Calculated properties

With LDA, we obtain for Nb4Rh4Sn3Sb [P-43m, no. 215] (-0.5% biaxial strain in the (111) plane) an electronic DOS in a window of about ±0.4 eV centered on the Fermi energy of 0.874 states/eV per atom.
Calculations on YZn2 [Imma, no. 74] with HSEsol yield an electronic DOS in a window of about ±0.4 eV centered on the Fermi energy of 0.489 states/eV per atom and a maximum phonon frequency at Γ (simulation cell) of 203.4 cm⁻¹.
With PBEsol, we obtain for ordered CaZn1.5Cd0.5GaAl [C2, no. 5] an electronic DOS in a window of about ±0.4 eV centered on the Fermi energy of 0.339 states/eV per atom, an arithmetic mean of the Voigt and Reuss shear moduli of 32.51 GPa, a Young's modulus (Voigt–Reuss–Hill average) of 83.37 GPa, a maximum phonon frequency at Γ (simulation cell) of 281.1 cm⁻¹, a formation energy referenced to the Imm2 phases of CaZn2GaAl and CaCd2GaAl of 12.56 meV/atom and a Hill-averaged Poisson ratio of 0.282.
Calculations on Ni2PbO4 [Fd-3m, no. 227] with r2SCAN yield an electronic DOS in a window of about ±0.4 eV centered on the Fermi energy of 0.234 states/eV per atom, an electron spin polarization in an energy window around EF of 61.90 % and a largest local spin magnetic moment μ_spin of 1.637 μ_B.
Calculations on Ga2Al5P4Bi3 [R3m] with rev-vdW-DF2 yield an electronic DOS in a window of about ±0.4 eV centered on the Fermi energy of 0.127 states/eV per atom.
With r2SCAN, we obtain for PdCuP2 [P-3m1, no. 164] an electronic DOS in a window of about ±0.4 eV centered on the Fermi energy of 0.407 states/eV per atom and a maximum phonon frequency at Γ (simulation cell) of 311.7 cm⁻¹.
Calculations on PdIn [R-3m] with LAK yield an electronic DOS in a window of about ±0.4 eV centered on the Fermi energy of 0.341 states/eV per atom.
Calculations on magnetite (Fe3O4) [Fd-3m] with HSE06 yield an electronic DOS in a window of about ±0.4 eV centered on the Fermi energy of 0.227 states/eV per atom and an electron spin polarization in an energy window around EF of -100 %.
With SG4, we obtain for IrRhPt10 [I4/mmm] an electronic DOS in a window of about ±0.4 eV centered on the Fermi energy of 1.459 states/eV per atom.
With PBEsol, we obtain for TiV3Rh2Pt2 [Fmmm, no. 69] an electronic DOS in a window of about ±0.4 eV centered on the Fermi energy of 0.979 states/eV per atom, an arithmetic mean of the Voigt and Reuss shear moduli of 116.2 GPa, a Young's modulus (Voigt–Reuss–Hill average) of 302.1 GPa, a maximum phonon frequency at Γ (simulation cell) of 306.6 cm⁻¹, a formation energy referenced to the P4/mmm phases of V2RhPt and Ti2RhPt of 15.38 meV/atom and a Hill-averaged Poisson ratio of 0.299.
With OFR2, we obtain for BaZn2Bi2 [Fmmm, no. 69] an electronic DOS in a window of about ±0.4 eV centered on the Fermi energy of 0.275 states/eV per atom.
With LDA, we obtain for Pt3Al [I4/mcm, no. 140] an electronic DOS in a window of about ±0.4 eV centered on the Fermi energy of 0.508 states/eV per atom.
With vdW-DF-C09, we obtain for SrCu2O3 [Cmmm, no. 65] (at 10 GPa) an electronic DOS in a window of about ±0.4 eV centered on the Fermi energy of 0.305 states/eV per atom.
Calculations on BaIn2 [P6_3/mmc, no. 194] with HSE06 (remark: doubtful) yield an electronic DOS in a window of about ±0.4 eV centered on the Fermi energy of 0.092 states/eV per atom.
Calculations on YAuLi [Cm] with r2SCAN yield an electronic DOS in a window of about ±0.4 eV centered on the Fermi energy of 0.695 states/eV per atom and a maximum phonon frequency at Γ (simulation cell) of 413.6 cm⁻¹.
With PBEsol+SOC, we obtain for Ni2CuSn [P4/mmm, no. 123] an electronic DOS in a window of about ±0.4 eV centered on the Fermi energy of 0.515 states/eV per atom.
With PBEsol, we obtain for ErSc3In2N6 [P3m1, no. 156] an electronic DOS in a window of about ±0.4 eV centered on the Fermi energy of 0.448 states/eV per atom, an electron spin polarization in an energy window around EF of -94.11 % and a largest local spin magnetic moment μ_spin of 2.781 μ_B.
Calculations on ordered Y3ZnAl0.5In1.5 [I4mm, no. 107] with PBEsol yield an electronic DOS in a window of about ±0.4 eV centered on the Fermi energy of 0.608 states/eV per atom, an arithmetic mean of the Voigt and Reuss shear moduli of 37.03 GPa, a Young's modulus (Voigt–Reuss–Hill average) of 93.82 GPa, a maximum phonon frequency at Γ (simulation cell) of 231.7 cm⁻¹, a formation energy referenced to the P4/mmm phases of Y3ZnAl2 and Y3ZnIn2 of 5.403 meV/atom and a Hill-averaged Poisson ratio of 0.267.
Calculations on Hf2ZrTi3Al6 [C2/m, no. 12] with r2SCAN yield an electronic DOS in a window of about ±0.4 eV centered on the Fermi energy of 0.745 states/eV per atom, a maximum phonon frequency at Γ (simulation cell) of 321.1 cm⁻¹ and a formation energy referenced to the P4/mmm phases of HfTiAl2 and ZrTiAl2 of 0.220 meV/atom.
Calculations on ordered W0.5Mo0.5Si1.75Ge0.25 [I4mm, no. 107] with HSE06 yield an electronic DOS in a window of about ±0.4 eV centered on the Fermi energy of 0.066 states/eV per atom and a formation energy referenced to the P4/mmm phases of WMoGe4 and WMoSi4 of 8.287 meV/atom.
With SCAN, we obtain for ordered Mo2Si0.5Ge0.5 [I422, no. 97] an electronic DOS in a window of about ±0.4 eV centered on the Fermi energy of 0.743 states/eV per atom.
Calculations on La6Sb3Se2S [C2/m, no. 12] with r2SCAN yield an electronic DOS in a window of about ±0.4 eV centered on the Fermi energy of 0.452 states/eV per atom.
With r2SCAN, we obtain for Nb10FeRe [I4/mmm, no. 139] an electronic DOS in a window of about ±0.4 eV centered on the Fermi energy of 0.947 states/eV per atom, an electron spin polarization in an energy window around EF of -0.17 % and a largest local spin magnetic moment μ_spin of 2.179 μ_B.
With OFR2, we obtain for W2Ti4C5Si [P3m1, no. 156] an electronic DOS in a window of about ±0.4 eV centered on the Fermi energy of 0.520 states/eV per atom.